DFT results

Calculations on monoclinic Ca3YZr2As6 (C2/m, monoclinic) with DFT-r2SCAN yield a unscreened plasma energy of free electrons of 2.62 eV, a least unscreened plasma energy over polarisations of 2.12 eV, a lowest plasmon of 16.28 eV, a sunlight absorbed by an opaque piece of 61 %, a daylight through a 10 nm film of 41 % and a width of hyperbolic range of 0.00 eV. Calculations on orthorhombic LaScNi2 (Amm2, orthorhombic) with DFT-r2SCAN yield a unscreened plasma energy of free electrons of 3.75 eV, a least unscreened plasma energy over polarisations of 2.81 eV, a lowest plasmon of 12.04 eV, a sunlight absorbed by an opaque piece of 42 %, a daylight through a 10 nm film of 22 % and a width of hyperbolic range of 0.00 eV.